Computed values

Crystal  Space group  Method  Formation enthalpy [eV per atom]
C20H12CuN2O4  P21/c  r2SCAN+rVV10  -0.16